First-principles data

rMS-RPBEl run on YSc₄GaN₆ [P3m1] finished: average electron effective mass = 0.30 m0